Computed values

orthorhombic BaSrSi2N4 (Cmc21) | revPBE+D3(BJ) (remark: doubtful: it includes the strain energy of another functional's geometry) | mixing energy relative to BaSiN2 and SrSiN2 in the Cmce structure: 13.15 meV atom⁻¹
delta′-NbN (P63/mmc) | r2SCAN | a: 2.969 Å | unit-cell edge length c: 5.584 Å; vs measured: a = 2.968, c = 5.549 Å (δ', anti-NiAs type, 298 K)
cubic cesium tellurium chloride (Fm-3m), (111) facet, 17.4 Å thick film | HSE06@PBE | E_vac − E_VBM: 6.43 eV
AgAlAs2P2 (C2), Se substituting for As, 1 in 8 | optB86b-vdW | calculated widest band gap in the vicinity of the Fermi level: 0.382 eV | calculated energy separation between the highest filled and lowest empty states: 0.000 eV
trigonal CdHgZnTe3 (P3m1) | PBEsol | a: 4.489 Å | unit-cell edge length c: 11.01 Å | D_calc: 6.582 g/cc | mean NN distance: 2.715 Å | closest atom–atom distance: 2.621 Å
TlSe-type thallium indium disulfide (I4/mcm), (100) facet, 7.7 Å thick film | PBEsol | surface energy σ: 0.20 J m-2
monoclinic GeSn2N4 (P21/m) | PBEsol | shear sound speed (polycrystalline): 2.691 km s⁻¹ | Debye temperature from elastic wave velocities: 364.6 K
SnTe (R-3m), sheet, 2 layers | r2SCAN | conduction band minimum below the vacuum level: 4.00 eV; vs measured: SnTe (cubic, Fm-3m): electron affinity 4.5 eV (298 K)
t-tellurium, substitutional Bi atom (BiTe), 1 out of 27 | PBE+D3(BJ) (remark: doubtful) | ΔE_sub: -0.18 eV
tetragonal In2GaAs3 (I-4m2), (100) facet, 6.3 Å thick film | HSE03 | E_vac − E_VBM: 5.14 eV
cubic In4AsN3 (P-43m), neutral As on the In site (AsIn), 32-atom cell, chemical potentials of the pure elements | PET-OMat-S (machine-learned potential) | E_f: 0.98 eV
InGaAl2O6 (R3), Zn substituting for Ga, 1 in 4 | PBE (remark: doubtful) | total spin moment per cell: 1 Bohr magnetons
Cs2Rb2Cl3Br (Pmm2), neutral Li interstitial, under +0.8% of biaxial strain in the (100) plane ({110} on the underlying tetragonal axes), 32-atom cell, from the pure elements | LDA (remark: doubtful: it includes the strain energy of another functional's geometry) | E_f: 1.26 eV
alpha-ZrSi (Pnma), neutral O interstitial, 32-atom cell | r2SCAN | D(E) averaged from about 0.4 eV below to about 0.4 eV above EF: 0.317 states/eV per atom
low cristobalite (silica), (001) facet, 5.3 Å thick film | PBEsol | mean NN distance: 1.571 Å | slab thickness d between the centres of the outermost atoms: 3.891 Å | closest atom–atom distance: 1.523 Å
trigonal Ti3Co3Ge2Si (P3), Sb-for-Ge substitution (SbGe) (next to 3 Co and 6 Ti), 1 out of 6 | LDA (remark: doubtful: it includes the strain energy of another functional's geometry) | ΔE_sub: 0.95 eV
triclinic SiGe3N4O2 (P1) | PBE | electron effective mass m*: 0.37 m_0
zincblende aluminum phosphide, (110) facet, 3.9 Å thick film | PET-OMat-S (machine-learned potential) | surface energy σ: 0.70 J m-2
tetragonal ordered In0.75Ga0.25Bi (I-42m) | PET-OMat-S (machine-learned potential) | formation energy from the elements: 0.04 eV atom⁻¹
orthorhombic In3P2As (Imm2), (010) facet, 12.8 Å thick film | HSE06 | calculated energy gap: 1.42 eV
hexagonal Ge3C (P-6m2), (11-20) facet, 9.0 Å thick film | PBEsol (remark: doubtful) | E_vac − EF: 4.41 eV
rhombohedral zinc tin arsenide (R3m), C-for-As substitution (CAs) (next to 1 Sn and 3 Zn), 1 out of 14 | LDA | D(E) averaged from about 0.4 eV below to about 0.4 eV above EF: 0.162 states/eV per atom
spinel zinc orthostannate, neutral Zn on the Sn site (ZnSn), 28 atoms per supercell | LDA (remark: doubtful) | calculated widest band gap in the vicinity of the Fermi level: 0.656 eV
rhombohedral MgCd2Zn2Te5 (R3m), (11-20) facet, 4.5 Å thick film | PBEsol | calculated energy gap: 2.29 eV
cubic Laves phase LuFe2 | PBE | a: 7.147 Å; vs measured: a = 7.222 Å (C15 Cu2Mg type)
theta-alumina, (100) facet, 11.6 Å thick film | HSE06 | calculated energy gap: 5.98 eV; vs measured: bulk Al2O3 (θ, C2/m): band gap 7.4 eV
orthorhombic GeSn2SiO8 (Pmmm) | PBE | harmonic mean of the directional hole effective masses: 1.540 m_0 | mixing energy relative to GeSi3O8 and GeSn3O8 in the Pmmm structure: 61.76 meV atom⁻¹
monoclinic HfZrS3Te (Cm), 2D form, 5-layer-thick film | r2SCAN (remark: doubtful) | conduction band minimum below the vacuum level: 5.09 eV
tetragonal Li4PH (I41/a), (001) facet, 15.1 Å thick film | PBEsol | surface energy σ: 0.73 J m-2
tetragonal BaRh2AsP (I4mm) | PBEsol | atomic volume: 20.1 Å^3/atom
LiAsSe2 (C2/m) | PBEsol | a: 7.657 Å | unit cell dimension b: 7.671 Å | unit-cell edge length c: 5.581 Å | D_calc: 4.866 g/cc | mean NN distance: 2.492 Å | average distance from As to its 3 nearest neighbors: 2.502 Å
monoclinic ordered Ge0.5Si0.5O2 (C2), (100) facet, 4.2 Å thick film | HSE06@PBE | calculated energy gap: 6.05 eV